First-principles data

## α-cristobalite SiO2(101) with 4.9 single silanols per nm², reaction O-Hf(C5H5)(NMe2)2* + O3 → O-Hf(NMe2)2(C5H5O3)* (oxidant's insertion; following O-H* + HfCp(NMe2)3 → O-Hf(C5H5)(NMe2)2* + HNMe2; the grafted Hf is bonded to one O of the surface), 1.63 nm² cell
r2SCAN+rVV10 results
remark: not checked against measurements; an electron probably moves on adsorption; its electronic state is in doubt; the surface has already gained unpaired spins
energy of adsorption before reaction, with negative values for bound states: -0.68 eV

## non-crystalline In–Ga–Zn oxide with [In]:[Ga]:[Zn] = 2:1:1, Zn atom (bonded to 5 O at 1.96 to 2.42 Å), defect-free, melt-quenched sample 4
r2SCAN with semicore states results
remark: such values missed their lab check; a learned potential made the glass
nuclear quadrupole coupling constant C_Q of ⁶⁷Zn: 36.1 MHz